r²SCAN+rVV10 predicts that an unsupported 5-cation-layer (111) slab cleaved from ferroelectric o-Hf0.5Zr0.5O2 (Pca21) (polar axis c, Hf and Zr in alternate planes, with 1 × (NH2⁻ added on the positive face and H⁺ added on the negative face) per 45 Å² cell) (remark: not checked against measurements) has a ⟨dM–O⟩ for μ_4-O at the positive polar surface of 2.19 Å and a ⟨q_Bader⟩ of O_4c at the positive polar surface of -1.35 e.